Calculated properties

## Zn$_{2}$Pd$_{2}$Ba (space group I4/mmm)
r2SCAN results
formation enthalpy: -0.53 eV per atom

## SnIn$_{8}$Zn$_{7}$P$_{8}$S$_{8}$ (space group P1), (111) slab
r2SCAN results
surface energy per unit area: 0.65 J m-2

## Bi$_{3}$AsTe$_{6}$ (space group R3m), interstitial N atom
the study of a defect (r2SCAN+rVV10, against HSE06's band edges) results
defect formation energy (DFE) with E$_{F}$ at the center of the band gap, under defect-favoring growth conditions: 2.88 eV
interstitial formation energy at mid-gap (elemental reference): 1.85 eV

## Hf2TiO6 (space group P21/c), (310) surface
r2SCAN+rVV10 results
surface energy per unit area: 1.57 J m-2